Simulation summary

amorphous SiO2 between Ru(0001) electrodes with 1.1 more O per nm², added Ti atom (bonded to 4 O at 1.77 to 1.89 Å; 2.6 Å into the amorphous SiO2 from the electrode's outer plane) at Ti on Si's site (2.6 Å into the amorphous SiO2 from the electrode's outer plane) in a stack by PBEsol ΔSCF on r2SCAN geometries (remark: atoms' shifts narrowly missed their lab check; one small model of the interface; a final state screened by an electron from the metal, up to 1 eV under the poorly screened one; the oxide's binding energies are probably too high) -> Ti 2p3/2 BE (vs. E<sub>F</sub>, calibrated to one measured line) 456.53 eV
bare, unpassivated (101) surface of the anatase polymorph of TiO<sub>2</sub>, surface Ti atom (bonded to H and 5 O; 0.7 Å below the adsorbate-free surface's top heavy atom) beside the adsorbed product of the step SiH3* → SiH2* + H* (earlier: SiH3(NiPr2) dissociates at its bond to NiPr2), coverage 0.86 per nm² by HSE06 ΔSCF on r2SCAN+rVV10 geometries (remark: its lab check passed, but had no case like this; its calibration, in a metal, may not carry over; the product may have lower forms; less sure, as electrons probably drifted into a level that the hole pulls down; less sure for a transition metal in a compound) -> Ti 2p3/2 core ionization energy (relative to the vacuum level of the surface with no adsorbate, calibrated using one experimental peak) 462.79 eV